We ran r2SCAN+U on ZnMn4O5 [I-4, tetragonal] and found that its formation energy is -1.90 eV atom⁻¹.
We ran DFT (r2SCAN) on NaPd3GeP [Imm2] and found that its formation energy is -0.54 eV atom⁻¹.
When Cs4RaU3O12 [Im-3, cubic] is calculated with DFT (r2SCAN), the formation energy is -2.96 eV atom⁻¹.
When K2CoCl6 [I4/mmm, tetragonal] is calculated with r2SCAN+U+rVV10, the formation energy is -1.33 eV atom⁻¹.
When ScCoAs [Pnma] is calculated with DFT (PBE), the formation energy is -0.91 eV atom⁻¹.
We ran DFT (PBE) on ScCuSb [P6_3mc, hexagonal] and found that its formation energy is -0.53 eV atom⁻¹.
When Rb2MnClF4 [P4/mmm] is calculated with hybrid DFT (HSE06), the formation energy is -2.57 eV atom⁻¹.
We ran r2SCAN+U on LiCoP3O9 [P2_1, monoclinic] and found that its formation energy is -2.35 eV atom⁻¹.
Measurements on Rb2O (antifluorite, Fm-3m) find a formation enthalpy of -330 kJ/mol (298 K). We ran DFT (r2SCAN) on Rb2O [P-62m] and found that its formation energy is -1.02 eV atom⁻¹.
We ran DFT (r2SCAN) on Zr4IrTe3 [P-6m2, hexagonal] and found that its formation energy is -0.91 eV atom⁻¹.
When KTiIO6 [P312, trigonal] is calculated with DFT (PBE), the formation energy is -1.50 eV atom⁻¹.
We ran r2SCAN+rVV10 on Na2CuCl2F2 [I4/mmm, tetragonal] and found that its formation energy is -2.01 eV atom⁻¹.
We ran r2SCAN+rVV10 on LiIrSe2 [P-3m1, trigonal] and found that its formation energy is -0.75 eV atom⁻¹.
We ran r2SCAN+U on Co2Sc3F15 [P2/m, monoclinic] and found that its formation energy is -3.39 eV atom⁻¹.
We ran DFT (r2SCAN) on Sr8Fe2As2O7 [R-3m, rhombohedral] and found that its formation energy is -2.30 eV atom⁻¹.
When GdMnFe [Imma, orthorhombic] is calculated with DFT (r2SCAN), the formation energy is 0.05 eV atom⁻¹.
We ran r2SCAN+rVV10 on TiAsS [Immm, orthorhombic] and found that its formation energy is -1.13 eV atom⁻¹.
When LiMgIrSb [F-43m, cubic] is calculated with DFT (r2SCAN), the formation energy is -0.49 eV atom⁻¹.
When Ti2VTe [P42/mmc] is calculated with DFT (PBE), the formation energy is -0.25 eV atom⁻¹.
When Sr3AgAu2Sb3 [P6_3/mmc, hexagonal] is calculated with DFT (r2SCAN), the formation energy is -0.97 eV atom⁻¹.
When Mg2InSbN4 [Pmn2_1, orthorhombic] is calculated with DFT (r2SCAN), the formation energy is -0.45 eV atom⁻¹.
We ran r2SCAN+rVV10 on Lu2CuSe3Cl [R3m, rhombohedral] and found that its formation energy is -1.70 eV atom⁻¹.
When PtRhO4 [I4_1md, tetragonal] is calculated with DFT (r2SCAN), the formation energy is -0.78 eV atom⁻¹.
As measured, P4S4 (phase not stated) has a formation enthalpy of -170.5 kJ/mol (298 K). We ran r2SCAN+D4 on P2S2 [P2_1/m, monoclinic] and found that its formation energy is 0.09 eV atom⁻¹.
When RbK3S2 [P-4m2] is calculated with DFT (r2SCAN), the formation energy is -1.24 eV atom⁻¹.
We ran DFT (PBE) on Ba3SiO4Te [P1, triclinic] and found that its formation energy is -2.62 eV atom⁻¹.
In experiments on Ca2SiO4 (phase not stated), the formation enthalpy is -2315.2 kJ/mol (298 K). We ran DFT (r2SCAN) on Ca2SiO4 [Fddd, orthorhombic] and found that its formation energy is -3.31 eV atom⁻¹.
When BaLaSc2O5 [P4/mmm, tetragonal] is calculated with DFT (PBE), the formation energy is -3.22 eV atom⁻¹.
We ran r2SCAN+rVV10 on AgSiBO4 [R-3m] and found that its formation energy is -2.22 eV atom⁻¹.
When Eu4N2HCl [R-3m, rhombohedral] is calculated with DFT (r2SCAN), the formation energy is -1.36 eV atom⁻¹.
We ran DFT (r2SCAN) on Ta3MnFe2 [P4/mmm, tetragonal] and found that its formation energy is -0.07 eV atom⁻¹.
When CdNi2O4 [I4_1/amd, tetragonal] is calculated with r2SCAN+U, the formation energy is -1.06 eV atom⁻¹.